{"compound": "RePt3S8", "space_group": "C2/m", "method": "rev-vdW-DF2", "formation energy from the elements [eV/atom]": -0.41}